With HSE06 ΔSCF on r2SCAN+rVV10 geometries, we obtain for a surface Hf atom (bonded to 6 O, and to O of the adsorbate; 3.3 Å below the adsorbate-free surface's top heavy atom) beside intact adsorbed EtOH on amorphous HfO2 with 6.7 OH per nm² (coverage 0.84 per nm²) (remark: its lab check passed, but had no case like this; one small patch, and a learned potential made the glass; its calibration, in a metal, may not carry over; less sure for a transition metal in a compound) a binding energy Eb of the hafnium 4f7/2 level with respect to the vacuum level of the surface without adsorbates (calibrated to one measured line) of 20.80 eV.
With PBEsol ΔSCF on r2SCAN+rVV10 geometries, we obtain for a Hf atom (in C6H17HfN2O; bonded to O and 2 N, and to 2 O of the surface) of the adsorbed product of the step O-Hf(NEtMe)3* + H2O → O-Hf(NEtMe)2(OH)* + HNEtMe (earlier: Hf(NEtMe)4 binds at O-H and loses NEtMe as HNEtMe) on α-cristobalite SiO₂(101) slab with single (Q3) silanols at a coverage of 4.9 nm⁻² (adsorption density 0.61 nm⁻²) (remark: its lab check passed, but had no case like this; its calibration, in a metal, may not carry over; the product may have lower forms; less sure for a transition metal in a compound) a binding energy Eb of the hafnium 4f7/2 level with respect to the vacuum level of the surface without adsorbates (calibrated to one measured line) of 20.83 eV.
Calculations on a Hf atom (bonded to 4 F, and to 2 O of the surface) of intact adsorbed HfF4 on (2×1)-reconstructed Si(100) surface with one Si–OH and one Si–H per dimer, all Si–OH on the same side of the row (adsorption density 0.85 nm⁻²) with r2SCAN ΔSCF on r2SCAN+rVV10 geometries (remark: its lab check passed, but had no case like this; its calibration, in a metal, may not carry over; less sure, as electrons probably drifted into a level that the hole pulls down; less sure for a transition metal in a compound) yield a binding energy Eb of the hafnium 4f7/2 level with respect to the vacuum level of the surface without adsorbates (calibrated to one measured line) of 21.87 eV.